First-principles data

Compound; Symmetry; Case; Theory; Formation energy [eV/atom]
Cu4Mo5O17 (copper molybdenum oxide); P-1; -; HSEsol; -1.58
BaCa2O3 (barium calcium oxide); P-3m1; -; r²SCAN; -2.99
PaOBr3; C2/m; -; r2SCAN+rVV10; -2.27
La2AlTe (lanthanum aluminum telluride); Cmcm; -; r²SCAN; -1.13
Tm2SnTe (thulium tin telluride); I41/amd; -; r2SCAN+rVV10; -1.20
Li2PdO2 (lithium palladium oxide); Immm; -; r²SCAN; -1.50
Y3AlN2 (yttrium aluminum nitride); P63/mmc; -; r2SCAN+rVV10; -1.41
Zn8O2(BO3)3(OH)3; R32; -; r2SCANh; -1.82
La2BiN (lanthanum bismuth nitride); P4/nmm; -; r²SCAN; -1.49
ThAsS; P4/nmm; -; r2SCAN+rVV10; -1.79
TiFeCo4Si2 (titanium iron cobalt silicide); P4/mmm; -; r²SCAN; -0.54
Mg2AgAl; Cmcm; -; r²SCAN; -0.12
Sr4CdO5 (strontium cadmium oxide); I4/m; -; PBE0; -2.43
antiperovskite Nd3SnN; Pm-3m; -; r²SCAN; -1.10
NaNi2Se2; P-3m1; -; r²SCAN; -0.54
calcite-type GaBO3; R-3c; -; r2SCAN+rVV10; -2.40
Na2Zn2S3 (sodium zinc sulfide); P21/c; -; r²SCAN; -1.08
Pb2MgWO6; Fm-3m; -; HSE06; -1.87
Cd2SnSiN4; Pmn21; -; HSE06; -0.13
HfZrSb (hafnium zirconium antimonide); Pnma; -; r²SCAN; -0.65
Y-Co-Al compound Y2CoAl8; P4/mmm; -; r²SCAN; -0.45
La3Cu2; I4/mmm; -; r²SCAN; -0.09
MgIrO4; Cmmm; -; PBE0; -1.25
AgCr7N16 (silver chromium nitride); Amm2; -; r²SCAN; -0.04
Pd-Tl compound Pd2Tl; Pnma; -; r²SCAN; -0.23
Sr3Ir2O7 (strontium iridium oxide); P2/c; -; r2SCAN+rVV10; -2.08
CaMg8Hg3Se12 (calcium magnesium mercury selenide); P1; -; HSEsol; -1.17
Li-Hg-Sn compound Li3Hg3Sn; Cmmm; -; r2SCAN+rVV10; -0.29
K2Ir3O8 (potassium iridium oxide); C2/m; -; r²SCAN; -1.13
SrIrAl4Ge2; P4/mmm; no spin; r²SCAN; -0.66
KZnScTe3 (potassium zinc scandium telluride); Cmcm; -; HSE06; -1.16
Cu3VTe2Se2; Cmm2; -; r2SCAN+rVV10; -0.41